First-principles data

[rev-vdW-DF2] the reaction CH2C(O)N* → CH2CN* + O* on Cu(111) (remark: this method missed its lab check): forward activation barrier from the adsorbed reactant = 0.85 eV